Computed values

formula & symmetry & theory & mean atomic volume [Å³/atom] \\
\hline
MgPb$_{3}$S$_{4}$ & I$\bar{4}$3m & r²SCAN & 25 \\
HfGe & Pnma & r²SCAN & 18 \\
RhCoMg$_{2}$O$_{6}$ & R3 & r²SCAN & 10 \\
CsSbTe$_{4}$ & P2$_{1}$/c & r2SCAN+rVV10 & 39 \\
Sn$_{5}$AlOs$_{4}$Zr$_{5}$Li$_{5}$ & I$\bar{4}$ & r2SCANh & 17 \\
V$_{2}$Ba$_{3}$Se$_{8}$ & I$\bar{4}$3d & r²SCAN & 33 \\
MgGaCN$_{3}$ & P3m1 & r2SCANh & 12 \\
BiSnMgBa & I4/mmm & r2SCAN+rVV10 & 33 \\